{"compound": "gaseous Nb(SiH3)Cl4", "method": "PBE0-D3(BJ)", "central-atom-to-ligand Nb-Si distance [Å]": 2.636, "shortest Nb-Cl distance, centre to ligand [Å]": 2.254, "maximum centre–ligand Nb–Cl bond distance [Å]": 2.298, "IAO charge on the central Nb [e]": 1.10, "QTAIM atomic charge q(Nb) at the central atom [e]": 1.99}
{"compound": "orthorhombic Ru2Si", "space_group": "Pnma", "system": "0.2 at% Ru above stoichiometry", "method": "r2SCAN + dilute-defect thermodynamics", "remark": "this method missed its lab check on diffusion in compounds; a lower path may exist", "apparent c-axis diffusion activation energy at 300 °C, Ru antisite–vacancy complex mechanism, formation plus migration [eV]": 5.15, "apparent c-axis diffusion activation energy at 300 °C, Si antisite–vacancy complex mechanism, formation plus migration [eV]": 5.16, "effective activation energy for divacancy-mediated diffusion along the c axis at 300 °C (formation + migration) [eV]": 5.25, "c-axis effective activation energy for diffusion mediated by Si interstitials at 300 °C, E_f + Em [eV]": 4.61}
{"compound": "elementary step CCCCC* + * → CCC* + C2* on Si-terminated Mo3Si(110)", "method": "rev-vdW-DF2", "remark": "not checked against measurements", "reaction energy relative to isolated adsorbed species, without coadsorbate interactions [eV]": 0.59}
{"compound": "surface reaction AlH_ad → Al_ad + H_ad on the Al termination of Al3Ta(110)", "method": "rev-vdW-DF2", "remark": "this method puts whole depositions too far uphill", "reaction energy relative to isolated adsorbed species, without coadsorbate interactions [eV]": -0.11}
{"compound": "Si(001)–HfSiO4 interface", "system": "O atom (bonded to 2 Si at 1.64 Å with an angle of 144°; 4.1 Å from the defect's centre; 0.1 Å into the Si from the interface) at a Si dangling bond (backed by three Si) (charge 0; spin moment 1 μB; 0.6 Å into the Si from the interface) in a stack", "method": "HSE06 ΔSCF", "remark": "atoms' shifts narrowly missed their lab check; one small model of the interface; the mean of any spin-split line", "EB(O 1s, with defect) − EB(O 1s, same atom without defect) [eV]": 0.01}
{"compound": "Cr–Hf pair (neutral atoms, isolated)", "system": "lowest state found, E(AB) − E(A) − E(B)", "method": "scalar-relativistic r2SCAN", "remark": "not checked against measurements", "interaction energy at a separation of 0.3 Å [eV]": 9576.4, "interaction energy at a separation of 0.35 Å [eV]": 6366.2, "interaction energy at a separation of 0.4 Å [eV]": 4318.1, "interaction energy at a separation of 0.45 Å [eV]": 2993.5, "interaction energy at a separation of 0.5 Å [eV]": 2130.2, "interaction energy at a separation of 0.6 Å [eV]": 1147.2}
{"compound": "Al adatom on freestanding pristine h-BN monolayer, biaxially stretched by 6%", "system": "adsorption configuration, supercell of 72 atoms excluding the adatom", "method": "HSE06+rVV10 on r2SCAN+rVV10 geometries", "E_HOMO − E_vac (atom side) [eV]": -3.84, "ε_LUMO relative to E_vac on the atom's side [eV]": -2.37}
{"compound": "initially clean Si(111)-(2×2) adatom–rest-atom surface after adsorption of 10.4 H atoms per nm²", "system": "removal of one surface atom as SiH3(g), 1.53 nm² surface cell", "method": "RPBE//r2SCAN+rVV10", "remark": "not checked against measurements; a rebuilt layer, which a real surface needn't reach; an upper bound", "removal energy at the easiest site found, with any ligands taken from the surface [eV]": 2.62}
{"compound": "monoclinic ZrO2", "space_group": "P21/c", "system": "S on O's site, on the O site with 3 Zr neighbours at a mean 2.09 Å, net spin 0 μB at charge +6 and 1 μB at charge +5, in a metastable form at charge +6", "method": "DFT-HSE06", "remark": "it has rearranged away from the named sites; one charge is never the lowest (negative U); an unsure charge correction; other motions may carry the capture; the carrier moves to other atoms on the way, and a lower barrier may exist; one vibration describes it poorly; such barriers missed their lab check, and real ones can be far lower", "Marcus barrier for conduction-band electron capture by the +6 charge state [eV]": 0.02}
{"compound": "reaction RuCp2* → Ru(cyclo[CCHCHCHCH])(Cp)* + H* on Ru(0001) precovered with 1.3 (Cp) per nm²", "system": "surface cell area 1.59 nm²", "method": "harmonic transition-state theory on optB88-vdW//rev-vdW-DF2", "remark": "the same calculation in rev-vdW-DF2 missed its lab check on clean surfaces' barriers; any barrier to entering the layer is left out; may be too fast, as any rise to the separated fragments isn't counted", "log10 of the probability of reaction per impinging gas molecule at 300 °C, provided the layer does not block it": 0.0}
{"compound": "wurtzite AlN", "system": "Cr_{i} center", "method": "DD-RSH-CAM", "remark": "a lower state may be missing; less sure for a partly filled d or f shell; this method missed its lab check", "E(2+/3+) - E_VBM [eV]": 2.52, "E_CBM - E(2+/3+) [eV]": 3.88, "E(1+/2+) - E_VBM [eV]": 3.88, "E_CBM - E(1+/2+) [eV]": 2.52, "E(0/1+) - E_VBM [eV]": 5.58, "donor ionization energy (0/1+) [eV]": 0.82}
{"compound": "cubic Cu", "space_group": "Fm-3m", "system": "H on an interstitial site at the 90° (edge) 1/2⟨110⟩ dislocation, b = 1/2⟨110⟩, line direction ⟨112⟩, slip plane (111), defect spacing of 8.7 Å along the line", "method": "DFT-PBEsol", "remark": "the same calculation in r2SCAN missed its lab check", "binding energy to the dislocation (positive = attractive) [eV]": 0.12}
{"compound": "reaction [Sr(H2O)9]²⁺ + H2PO4⁻ ⇌ [Sr(H2PO4)(H2O)7]⁺ + 2 H2O in aqueous solution", "system": "ligand, in any protonation state: phosphate", "method": "ωB97M-V/C-PCM//B3LYP-D4 with no outer waters", "remark": "the same calculation in ωB97M-V/SMD missed its lab check", "log10 of the complex formation constant at 25 °C": 4.1}
{"compound": "zinc-blende AlP", "space_group": "F-43m", "system": "interstitial Mo", "method": "DFT-r2SCAN", "remark": "the spin is unsure; a lower state may be missing", "local magnetic moment on the Mo atom in charge state +1, within its PAW sphere [μ_B]": 0.69}
{"compound": "reaction SiCl2N(C(CH3)(NCH3))(CH3)* → Me-amd* + SiCl2* on Ni/Si-terminated NiSi(010) (axes b < a < c)", "system": "Me-amd: N,N'-dimethylacetamidinate", "method": "RPBE//rev-vdW-DF2", "activation energy (Ea) relative to the adsorbed reactant state [eV]": 0.33}
{"compound": "In–Sb pair (neutral atoms, isolated)", "system": "lowest state found, impact parameter b = 0, vs. Ecm", "method": "scalar-relativistic CCSD(T)", "remark": "not checked against measurements", "r_min at 1 eV [Å]": 2.133, "r_min at 3 eV [Å]": 1.987, "r_min at 10 eV [Å]": 1.761, "r_min at 30 eV [Å]": 1.513, "r_min at 100 eV [Å]": 1.235}
{"compound": "monoclinic HfO2", "system": "O vacancy, threefold O site, neutral, 1e20 defects/cm³, 300 K, relaxation-time approximation", "method": "PBEsol (partly with r2SCAN force constants) + T-matrix and Boltzmann transport", "remark": "the same calculation in r2SCAN missed its lab check; the host's anharmonic force constants fit less well than usual; a lower structure may have been missed; this charge state may not be the stable one", "phonon frequency at 50% thermal conductivity accumulation [THz]": 2.2, "phonon mean-free-path threshold below which 50% of heat conduction occurs [nm]": 38}
{"compound": "Al4Ca", "space_group": "I4/mmm", "system": "r2SCAN structure", "method": "PBEsol + Boltzmann transport with a constant mean free path", "remark": "the same calculation in r2SCAN missed its lab check; the mean Hall coefficient's sign depends on the scattering that is assumed; so anisotropic that a polycrystal's value can lie far from the mean", "normal Hall coefficient at 295 K (low field along a, negative for n-type conduction) [×10⁻¹⁰ m³/C]": -4.82, "low-field ordinary RH (295 K, H ∥ c) [×10⁻¹⁰ m³/C]": -2.47, "directionally averaged low-field Hall coefficient R0 at T = 295 K [×10⁻¹⁰ m³/C]": -4.04}
{"compound": "slab model of the orthorhombic Pca21 Hf0.5Zr0.5O2 (001) surface (free-standing, 6 cation layers)", "system": "polar axis c, Hf and Zr in alternate planes, 1×2 cell, with 2 × (OH⁻ added on the positive face and H⁺ added on the negative face), doped with 2 Gd for Hf and 1 O vacancy per 53 Å² cell, dopants in the middle layers", "method": "r2SCAN+rVV10", "remark": "not checked against measurements; the doped film is only metastable; sensitive to the arrangement of H; its sign can depend on which middle layer the dopants took", "vacuum-level step change ΔΔE_vac (doped minus undoped, positive minus negative side of the polarisation) [eV]": 0.20}
{"compound": "the reaction CH3CHCH3* → CH3CCH3* + H* on Si/Ti-terminated C54-TiSi2(131) (axes a < b < c)", "method": "r2SCAN+rVV10//rev-vdW-DF2", "remark": "the same calculation in rev-vdW-DF2 missed its lab check", "activation energy (Ea) relative to the adsorbed reactant state [eV]": 0.84}
{"compound": "short-circuited Hf(0001)/wurtzite Al0.67Sc0.33N(0001)/Hf(0001) capacitor", "system": "single-domain film 8 cation planes thick, less abundant cation ordered in zigzag chains, hexagonal close-packed hafnium strained to match the film", "method": "RPBE on r2SCAN+rVV10 geometries", "remark": "the same calculation in HSE06 missed its lab check; an interface reacted; a band edge is near the Fermi level in r2SCAN+rVV10, so carriers may spill into the film", "electron SBH at the interface on the tail side of the polarization vector [eV]": 0.06, "n-type SBH (polarization into the interface) [eV]": 0.76, "p-type SBH (polarization away from the interface) [eV]": 2.79, "hole barrier height for polarization directed toward the interface [eV]": 2.09}
{"compound": "InGaZnO4 (amorphous, quench rate = 3 K/ps)", "system": "Zn atom (bonded to 5 O at 1.97 to 2.12 Å), defect-free, melt-quenched sample 1", "method": "LAK on r2SCAN geometries", "remark": "such values missed their lab check; a learned potential made the glass", "⁶⁷Zn quadrupolar coupling constant C_Q [MHz]": 18.9}
{"compound": "surface reaction NH3_ads → NH2_ads + H_ads on Mo(110) with 7.1 × 10¹⁴ cm⁻² of preadsorbed F", "system": "surface cell area 1.12 nm²", "method": "rev-vdW-DF2", "remark": "this method missed its lab check on clean surfaces' barriers; the barrier may be too high, as the path starts above the reactants' lowest state; the layer rearranges into a higher form than its reference, and a lower one may exist", "activation energy (Ea) relative to the adsorbed reactant state [eV]": 0.99, "reverse activation energy relative to the separately adsorbed products [eV]": 1.35, "ΔETS relative to the clean surface (gas-phase reference for both) [eV]": 0.25}
{"compound": "methylated a-SiO2 (SiOCH model) with 2.8 Si-CH3 and 1.4 OH per nm²", "system": "reaction C-H* + RuO4 → C-(RuO4·H)* at a full inhibitor layer of bis(dimethylamino)dimethylsilane (bound by SiMe2(NMe2)2 + H* → SiC4H12N* + C2H7N; 0.7 per nm²), A = 1.45 nm², P = 10 Pa", "method": "transition-state theory on HSE06-D3(BJ)//r2SCAN+rVV10", "remark": "not checked against measurements; one patch of a glass that a learned potential made; the slab may have a lower form; with estimated vibrations", "log10 k_fwd (k_fwd in s⁻¹, adsorbed reactant) at 250 °C": 0.8}
{"compound": "Cl⁻ production by DEA to gas-phase TaHCl4 with TaHCl3 as the neutral fragment", "method": "B2GP-PLYP-D3(BJ)//ωB97X-D3(BJ)", "remark": "not checked against measurements", "thermochemical reaction threshold ΔE(0 K) [eV]": 0.54}
{"compound": "Al7BN8", "space_group": "Cm", "system": "Ta on Al's site, an ordered alloy, on the 4b site with 4 N neighbours at a mean 1.90 Å", "method": "G₀W₀@r2SCAN + r2SCAN relaxation energies", "remark": "spin-orbit coupling matters here, and is left out; less sure for a partly filled d or f shell; a charge may not be stable; the carriers may be the host's own; the host's gap may be too narrow; not converged with the cell's size; not checked against measurements", "E(3−/1−) - E_VBM [eV]": 5.35}
{"compound": "amorphous SiCN:H with a hydrogen content of 39 at.% (simulation cell Si36N22C28H54)", "system": "reaction Si-C + H2 → Si-H + H-C of one molecule with one Si-C bond, attack at the Si of one SiN2C2 unit, 1.92 Å bond picked for low saddle-point energy, leaving C attached to 1 H and 3 Si at 93°, 102° and 146° to this bond", "method": "PBE0-D3(BJ) on r2SCAN+rVV10 geometries", "remark": "not checked against measurements; the glass is a bond-switching model", "pre-reactive complex energy relative to the separated reactants (free molecule and empty glass) [eV]": -0.14}
{"compound": "MgF2(110) surface", "system": "reaction Mg* + F* + HCl(g) → MgCl* + HF(g) at a top Mg atom (originally bonded to 5 F), 1.58 nm² surface cell", "method": "HSE06-D3(BJ)//r2SCAN+rVV10", "remark": "not checked against measurements; a state may be metastable", "ligand uptake energy (negative = exothermic) [eV]": 0.72}
{"compound": "gaseous RhS", "system": "name: rhodium monosulfide", "method": "B2GP-PLYP-D3(BJ)//ωB97X-D3(BJ)", "remark": "the doublet is spin-contaminated, so the true gap may differ much", "electronic energy difference E(doublet) − E(quartet) [eV]": 0.27}
{"compound": "interstitial H in amorphous In-Zn oxide (In:Zn = 2:1)", "system": "168-atom sample no. 2", "method": "DFT-r2SCAN", "remark": "a learned potential made the glass; not checked against measurements; the RPA puts such levels lower in energy; the trap may ionise in a larger cell", "(+1/-1) charge transition level below the conduction band minimum, between the most stable site of each charge state [eV]": -1.14}
{"compound": "wurtzite GaN", "system": "V_{N}–Fe_{Ga} pair, charge +2, spin 2, about Cs symmetry, nucleus: Ga with 4 N at 1.93 to 1.96 Å, 3.21 Å from the atom with the most spin, mean of 2 alike", "method": "r2SCAN on HSE06 geometries", "remark": "the isotropic part lacks core polarization; in a test radical the isotropic part was over 25% off the all-electron value", "A_iso(⁶⁹Ga) [MHz]": 15.6, "anisotropic part (A∥ − a_iso)/2 of the ⁶⁹Ga hyperfine interaction [MHz]": 1.47}
{"compound": "Ga–Hg pair (neutral atoms, isolated)", "system": "lowest-lying electronic state obtained", "method": "scalar-relativistic r2SCAN", "energy gap between the two lowest electronic configurations found at 2.4 Å [eV]": 0.71, "energy gap between the two lowest electronic configurations found at 2.6 Å [eV]": 0.49}